Na3Cu3P2 (R-3m) / DFT-PBEsol / ε_inf 14.63 / wavenumber of the lowest optical phonon at the Γ point 96 cm⁻¹ / ω_max(Γ) with LO–TO splitting 411 cm⁻¹ / mean polar phonon frequency 117 cm⁻¹
F4N2SrTh2 (I4/mmm) / DFT-r2SCAN / ε_inf 3.91